When Mg3ZnO4 in Pm-3m (+0.75% shear strain between [001] and [110]) is calculated with GGA-PBEsol (remark: without LO-TO splitting), the highest phonon wavenumber at q = 0 (without LO–TO splitting) is 517 cm^-1. We ran GFN1-xTB (tight binding) on NbMoSSe3 in P3m1 (remark: without LO-TO splitting) and found that its highest phonon wavenumber at q = 0 (without LO–TO splitting) is 350 cm^-1. We ran GGA-PBEsol on a sheet of SrBrI (remark: without LO-TO splitting) and found that its highest phonon wavenumber at q = 0 (without LO–TO splitting) is 160 cm^-1. When Fe2CoPdNi4 in Pmmm is calculated with EAM (force field) (remark: without LO-TO splitting), the highest phonon wavenumber at q = 0 (without LO–TO splitting) is 295 cm^-1.